Q: What does DFT-r2SCAN give for O as a dilute alloying solute in Al4 C5 Zr2 (space group R-3m, no. 166)?
A: The ΔH_sol(O on C site) is -6.28 eV, the ΔH_sol(O on C site) at saturation is -1.02 eV and the volume change per O atom substituting for C is -4.4 Å3.

Task: estimate the DFT-r2SCAN result for a dilute O solute in WMoC2 (space group P-6m2).
Answer: ΔH_sol(O on C site) -2.77 eV, ΔH_sol(O on C site) at saturation 0.36 eV and volume change per O atom substituting for C 0.0 Å3

Q: What does DFT-r2SCAN give for O as a dilute alloying solute in C6 Mo1 Nb5 (space group Cmcm, no. 63)?
A: The ΔH_sol(O on C site) is -2.59 eV, the ΔH_sol(O on C site) at saturation is 0.95 eV and the volume change per O atom substituting for C is 1.5 Å3.

Q: What does DFT-r2SCAN give for O as a dilute alloying solute in C6 Nb5 Ta1 (space group C2/m, no. 12)?
A: The ΔH_sol(O on C site) is -3.11 eV, the ΔH_sol(O on C site) at saturation is 0.63 eV and the volume change per O atom substituting for C is 1.2 Å3.

Task: estimate the DFT-r2SCAN result for a dilute O solute in NiCuC (space group P-3m1).
Answer: ΔH_sol(O on C site) 1.22 eV, ΔH_sol(O on C site) at saturation 3.57 eV and volume change per O atom substituting for C 1.0 Å3

Q: What does DFT (LDA) give for O as a dilute alloying solute in C4 Hf2 Sc3 Ti1 (space group P-3m1, no. 164)?
A: The ΔH_sol(O on C site) is -8.07 eV, the ΔH_sol(O on C site) at saturation is -0.80 eV and the volume change per O atom substituting for C is -4.5 Å3.

Q: What does DFT-r2SCAN give for O as a dilute alloying solute in C5 Sc4 Ta2 (space group C2/m, no. 12)?
A: The ΔH_sol(O on C site) is -7.78 eV, the ΔH_sol(O on C site) at saturation is -0.94 eV and the volume change per O atom substituting for C is -6.5 Å3.

Task: estimate the DFT-r2SCAN result for a dilute O solute in TaMo2C3 (space group P63/mmc).
Answer: ΔH_sol(O on C site) -2.66 eV, ΔH_sol(O on C site) at saturation 1.20 eV and volume change per O atom substituting for C 0.1 Å3

Task: estimate the DFT-r2SCAN result for O as a dilute alloying solute in C3 Re4 Tc1 (space group Cmcm, no. 63).
Answer: ΔH_sol(O on C site) -0.89 eV, ΔH_sol(O on C site) at saturation 1.55 eV and volume change per O atom substituting for C 1.3 Å3

Q: What does DFT-r2SCAN give for O as a dilute alloying solute in C1 Lu1 Sc1 (space group R-3m, no. 166)?
A: The ΔH_sol(O on C site) is -6.53 eV, the ΔH_sol(O on C site) at saturation is 0.32 eV and the volume change per O atom substituting for C is -7.5 Å3.

Task: estimate the DFT-r2SCAN result for O as a dilute alloying solute in C7 Sc4 Ta3 (space group R-3m, no. 166).
Answer: ΔH_sol(O on C site) -7.88 eV, ΔH_sol(O on C site) at saturation -1.38 eV and volume change per O atom substituting for C -3.4 Å3

Q: What does r2SCAN+rVV10 give for O as a dilute alloying solute in C3 Sc3 Ta1 (space group I4_132, no. 214)?
A: The ΔH_sol(O on C site) is -6.72 eV, the ΔH_sol(O on C site) at saturation is 0.29 eV and the volume change per O atom substituting for C is -2.5 Å3.

Task: estimate the DFT-r2SCAN result for O as a dilute alloying solute in C4 Hf2 Sc1 Ta1 (space group R-3m, no. 166).
Answer: ΔH_sol(O on C site) -8.75 eV, ΔH_sol(O on C site) at saturation -2.08 eV and volume change per O atom substituting for C -3.7 Å3

Q: What does DFT-r2SCAN give for O as a dilute alloying solute in Ba3 C6 Si4 (space group P6/mmm, no. 191)?
A: The ΔH_sol(O on C site) is 2.42 eV, the ΔH_sol(O on C site) at saturation is 7.73 eV and the volume change per O atom substituting for C is 0.9 Å3.

Q: What does r2SCAN+rVV10 give for a dilute O solute in ScZr3C3 (space group C2/m)?
A: The ΔH_sol(O on C site) is -7.60 eV, the ΔH_sol(O on C site) at saturation is -0.59 eV and the volume change per O atom substituting for C is -6.3 Å3.

Q: What does DFT-r2SCAN give for O as a dilute alloying solute in C5 Sc4 Ta1 Ti1 (space group C2, no. 5)?
A: The ΔH_sol(O on C site) is -7.22 eV, the ΔH_sol(O on C site) at saturation is -0.37 eV and the volume change per O atom substituting for C is -5.1 Å3.

Q: What does DFT-r2SCAN give for O as a dilute alloying solute in C2 Hf1 Sc3 (space group R-3m, no. 166)?
A: The ΔH_sol(O on C site) is -6.61 eV, the ΔH_sol(O on C site) at saturation is 0.24 eV and the volume change per O atom substituting for C is -5.1 Å3.

Q: What does DFT-r2SCAN give for O as a dilute alloying solute in C4 Mo1 V4 (space group P2_1/c, no. 14)?
A: The ΔH_sol(O on C site) is -2.23 eV, the ΔH_sol(O on C site) at saturation is 1.52 eV and the volume change per O atom substituting for C is 0.0 Å3.

Q: What does DFT-r2SCAN give for O as a dilute alloying solute in C4 Ta4 W1 (space group P4/nmm, no. 129)?
A: The ΔH_sol(O on C site) is -3.15 eV, the ΔH_sol(O on C site) at saturation is 0.77 eV and the volume change per O atom substituting for C is 1.4 Å3.

Q: What does DFT-r2SCAN give for O as a dilute alloying solute in Ba1 C3 Si1 (space group P6_3/mmc, no. 194)?
A: The ΔH_sol(O on C site) is 2.34 eV, the ΔH_sol(O on C site) at saturation is 7.65 eV and the volume change per O atom substituting for C is -0.7 Å3.

Q: What does DFT-r2SCAN give for a dilute O solute in Ti4Ta2C5 (space group C2/m)?
A: The ΔH_sol(O on C site) is -4.92 eV, the ΔH_sol(O on C site) at saturation is 0.53 eV and the volume change per O atom substituting for C is -1.0 Å3.

Q: What does DFT-r2SCAN give for O as a dilute alloying solute in C2 Ta1 Tc1 (space group Imm2, no. 44)?
A: The ΔH_sol(O on C site) is -2.70 eV, the ΔH_sol(O on C site) at saturation is 1.07 eV and the volume change per O atom substituting for C is -0.4 Å3.